## YIr2P2 (P4/nmm)
r2SCAN results
C11: 262 GPa
C12: 181 GPa
C13: 151 GPa
C33: 332 GPa
C44: 78.5 GPa
C66: 99.8 GPa